Mg3ZnO4 (Cmmm), at 600 K; r2SCAN; lattice thermal conductivity within one 100 nm grain (a): 6.0 W/(m K); lattice thermal conductivity within one 100 nm grain (b): 5.5 W/(m K); lattice thermal conductivity within one 100 nm grain (c): 7.2 W/(m K)
BiCrSnO6 (P42nm); HSE06; electronic permittivity: 5.02; refractive index: 2.24; birefringence: 0.169; reflectance below the gap: 0.147; electronic polarisability: 14.7 Å³ per formula unit
orthorhombic K2 Te2 Zn1 (Ibam); r2SCAN+rVV10; rms displacement at 298 K (K, a): 0.165 Å; rms displacement at 298 K (K, b): 0.163 Å; rms displacement at 298 K (K, c): 0.166 Å; rms displacement at 298 K (Zn, a): 0.142 Å; rms displacement at 298 K (Zn, b): 0.145 Å; rms displacement at 298 K (Zn, c): 0.130 Å
monoclinic Ca1 O3 Se1 (P21/c); r2SCAN; electron Frohlich coupling: 3.81; electron polaron binding: 222 meV; electron polaron mass: 3.9 m_e; hole Frohlich coupling: 6.55; mean longitudinal polar phonon: 55 meV